With r2SCAN+rVV10, we obtain for Ir1 La4 Pt1 Se2 [P2/m] an average Bader volume of La of 22.4 Å³, an average Bader volume of Ir of 32.7 Å³, an average Bader volume of Pt of 32.9 Å³ and an average Bader volume of Se of 33.7 Å³.